Simulation summary

Q: What does DFT (r2SCAN) give for W on B's site in cubic BAs in F-43m (charge -1, W relaxed off the site, like an interstitial beside a vacancy) (remark: rough, as its electronic state depends on the k-points)?
A: The interatomic distance from W to each of its 2nd to 3rd nearest As among the neighbours of W and of its original site is 2.48 Å, the W–As bond-stretching force constant k (2nd–3rd closest As among the neighbours of W and of its original site) is 9.5 eV/Å², the length of the 4th to 5th shortest W···As contacts among As atoms neighboring W or its site before relaxation is 2.59 Å, the W–As stretching force constant for the 4th to 5th nearest As among the neighbors of W and of its initial site is 8.2 eV/Å², the W–As distance (6th nearest As among the neighbors of W and of its original site) is 2.64 Å and the W–As bond-stretching force constant (6th closest As atom among the neighbours of W and of its original site) is 7.5 eV/Å².

Q: What does DFT (r2SCAN) give for W on Ga's site in zinc-blende GaAs in F-43m (charge +1, 2 unpaired electrons)?
A: The distance between W and its 4 nearest As neighbours is 2.45 Å and the spring constant along the W–As axis for each of the 4 nearest As atoms is 9.8 eV/Å².

Q: What does DFT (r2SCAN) give for a W substitutional on Al (W_Al) in AlAs (defect charge +1, spin magnetic moment 2 μB)?
A: The distance between W and its 4 nearest As neighbours is 2.47 Å and the spring constant along the W–As axis for each of the 4 nearest As atoms is 9.4 eV/Å².